- TiN (2 nm) with S at the Σ5(210) GBs: PBE solution energy of copper 1.51 eV, migration barrier of copper 1.02 eV, boundary energy -0.440 J/m²